First-principles data

With r2SCAN+rVV10, we obtain for Br₄STaTl [C2] a calculated direct gap E_g,dir with spin-orbit coupling included of 2.20 eV.